Ca4O3 (P-3m1) by r2SCAN -> formation energy -2.71 eV/atom